{"formula": "Mg/Mo co-substituted Pca2₁ HfO2 (Mg on 3.12% of cation sites, Mo on 3.12% of cation sites)", "case": "unstressed, one Hf30MgMoO64 SQS, uniform polarization inversion, polar → tetragonal → reversed polar", "xc": "LDA", "remark": "the same calculation in r2SCAN+rVV10 missed its lab check; real films switch at far lower fields", "intrinsic coercive field from the path's steepest slope (forward) [MV/cm]": 15.4, "intrinsic coercive field from the path's steepest slope (backward) [MV/cm]": 15.7}
{"formula": "nitrogen-doped polar orthorhombic Hf0.5Zr0.5O2 (space group Pca2_1), N on 3.12% of anion sites, compensating V_O on 1.56% of O sites", "case": "-2% biaxially strained (111) film, disorder represented by a single Hf16Zr16O61N2 SQS, concerted polarization flip along the tetragonal pathway", "xc": "r²SCAN+rVV10", "remark": "this method missed its lab check; the tetragonal structure is distorted; real films switch at far lower fields", "intrinsic coercive field from the path's steepest slope (forward) [MV/cm]": 9.8, "intrinsic coercive field from the path's steepest slope (backward) [MV/cm]": 6.6}